First-principles data

Compound & Space group & Case & Method & Principal component of A(¹⁷O) with the smallest absolute value [MHz] & ¹⁷O HFC principal value Aii (second largest in magnitude) [MHz] & Oxygen-17 hyperfine interaction tensor eigenvalue farthest from zero [MHz] & Core correction A1c to the ¹⁷O Fermi-contact hyperfine coupling [MHz] \\
\hline
m-HfO₂ & - & pair made of an Y atom occupying a Hf lattice site and a Ta atom occupying a Hf lattice site, charge -1, spin 1/2, about C1 symmetry, nucleus: O with 1 Hf at 2.00 Å, 1 Ta at 2.02 Å and 1 Y at 2.28 Å, 2.02 Å from the atom with the most spin & hybrid DFT (HSE06) & -2.86 & 8.14 & 8.86 & 1.04 \\
alpha-Al2O3 & R-3c & Cl on O's site next to Y on Al's site, charge +2, spin 1/2, about C1 symmetry, nucleus: O with 3 Al at 1.87 to 2.00 Å, with the most spin & hybrid DFT (HSE06) & 62.3 & 62.4 & -263 & 91.4 \\